Simulation summary

According to HSE06, AlB2-type hafnium diboride (uniaxial [11-20] strain of -3%) (remark: without LO-TO splitting) has a top zone-centre optical mode of 917 1/cm. According to PET-MAD-S 1.6 (machine-learned potential), CuZrHf (No. 107) (remark: without LO-TO splitting) has a top zone-centre optical mode of 187 1/cm. According to HSE06, Zn2Ge2P3Sb (C2) (-3.6% uniaxial strain along [010], other dimensions held) (remark: without LO-TO splitting) has a top zone-centre optical mode of 398 1/cm. At the PET-OMAD-S (machine-learned potential) level, Sn$_2$CdPbSe$_4$ (No. 10) (remark: without LO-TO splitting) shows a top zone-centre optical mode of 146 1/cm. According to r2SCAN, RhSrGe$_3$ (No. 107) (external pressure of 7.5 GPa) (remark: without LO-TO splitting) has a top zone-centre optical mode of 268 1/cm. According to LDA, CdHe2TiF6 (Fm-3m) (remark: without LO-TO splitting) has a top zone-centre optical mode of 691 1/cm. According to r2SCAN, Co$_3$Fe$_5$ (No. 155) (remark: without LO-TO splitting) has a top zone-centre optical mode of 350 1/cm. At the PBEsol level, V6WO12 (R-3) (on the lattice of In6WO12) (remark: doubtful: this method may have relaxed the cell to another structure than the given one; without LO-TO splitting) shows a top zone-centre optical mode of 616 1/cm.